Ti(N(CH3)2)2Cl2 adsorbed on Al-terminated γ-TiAl(110) precovered with 3.7 CH3CH(CH2)CH3 per nm², slab area 1.37 × 10⁻¹⁴ cm² per cell; RPBE//rev-vdW-DF2 (remark: the same calculation in rev-vdW-DF2 missed its lab check on clean surfaces; the surface itself rearranges; may include a further rebuilding of the surface; it binds differently on the clean surface); coverage-induced change in adsorption energy from the clean surface (positive if weaker): 0.68 eV
quartz (O2Si) (space group P3_221, #154), vacancy-F pair (V(O)–F(O)), spin-polarized, total moment 1 μB at charge state +2 and 0 μB at charge state +1, not the lowest-energy structure but a metastable one at charge state +1; hybrid DFT (HSE06) (remark: one charge is never the lowest (negative U); the pair isn't bound at some charges; such energies were too low in their lab check); vertical photoluminescence energy for electron capture at charge +2: 3.51 eV; vertical absorption energy for exciting an electron from the defect at charge +1 to the conduction band: 7.05 eV; vertical PL energy, valence band hole captured by the defect at q = +1: 0.77 eV; optical ionization energy (vertical) for hole detrapping from charge +2: 4.32 eV
InAs (110) surface, otherwise clean, reaction H2(g) + CH3* → H* + CH4(g) (exchange with a surface group; the molecule's H atom bonds to the surface group's C atom, and the rest of the molecule stays on the surface) at a surface In atom, As-H at a neighbouring site, 1.57 nm² periodic surface cell; r2SCAN+rVV10 (remark: not checked against measurements); adsorption energy before reaction (negative if bound): -0.09 eV; overall reaction energy, from separated reactants to separated products: -0.11 eV; reaction energy from separated reactants to adsorbed products, before desorption: -0.35 eV; energy cost of desorbing the gaseous product from the surface: 0.23 eV
unsupported 6-cation-layer Hf0.5Zr0.5O2 (-111) slab cleaved from the monoclinic P21/c phase, Hf and Zr in alternate planes, with 2 H2O taken up on each face, doped with 1 Sr for Hf and 1 O vacancy per 44 Å² cell, dopants in the outermost cation layer at the face with the higher vacuum level before doping; PBEsol on r2SCAN+rVV10 geometries (remark: not checked against measurements; sensitive to the arrangement of H); vacuum-level offset relative to its undoped value (high-E_vac face minus low-E_vac face, labelled prior to doping): -0.75 eV
shorted capacitor of polar (Pca21) Hf0.5Zr0.5O2 (001) on Ti-ended TiN(111) and under Au(111), 8 cation planes thick, ordered alloy, rock-salt TiN and fcc Au strained to fit the film, abrupt single-domain model, polarization counted from cubic fluorite, polarized toward the top interface, at the interface that the polarization points away from; r2SCAN+rVV10 (remark: not checked against measurements; an electrode reconstructed); density of atomic contacts across the interface between film-side O and electrode-side Ti: 22.7 per nm²; d_min(O_film–Ti_electrode): 2.06 Å; avg. contact length, film O to electrode Ti: 2.14 Å; density of atomic contacts across the interface between film-side Zr and electrode-side Ti: 12.6 per nm²; d_min(Zr_film–Ti_electrode): 2.98 Å; avg. contact length, film Zr to electrode Ti: 3.46 Å
Ni2Si (space group Pnma, #62), unsupported (010) film with a thickness of 0.74 nm, made, 4-layer slab; RPBE on rescaled r2SCAN geometries (remark: not checked against measurements); excess energy with respect to bulk at 0 K: 0.329 eV/atom; excess energy per unit nominal surface area at 0 K: 1.76 J/m2
H-terminated Si(110) (one H per surface Si) after addition of 0.8 HF per nm², recoil ejection of H from the surface, 1.25 nm² slab at 0 K, H launched along the outward normal from 1.14 Å below the top atom, 1 bond to substrate Si; RPBE on r2SCAN geometries (remark: the same calculation in r2SCAN missed its lab check on differences between elements' cohesive energies); unrelaxed removal energy of neutral H (all atoms fixed): 3.51 eV
diffusion of the interstitial H along the coincidence interface of NiAl(110) with two sheets of graphene, matched at 9:20 surface cells, rotated by 30°, graphene strained by 0.8% and -1.2%; RPBE+D4 (remark: the same calculation in r2SCAN missed its lab check; an idealized interface); segregation energy relative to the same defect in bulk NiAl (negative = favourable): -1.04 eV